Computed values

Na-doped SnS (10^20.22 cm⁻³) grown at 700 °C with an anion share of 1 by VASP (PBEsol with hybrid band edges) → log₁₀ of the hole density in cm⁻³ 20.24, acceptor depth 0.00140 eV, common logarithm of the compensating charge per cubic centimetre 16.04, log10 dopant solubility [cm^-3] 20.55, solute supersaturation Δμ -0.172 eV
GaAs, doped with 10^18.5 cm⁻³ Be, grown at 480 °C with anion share 0.8 by VASP (PBEsol with hybrid band edges) → log₁₀ of the hole density in cm⁻³ 18.50, common logarithm of the compensating charge per cubic centimetre 15.07, log10 dopant solubility [cm^-3] 19.31, solute supersaturation Δμ -0.248 eV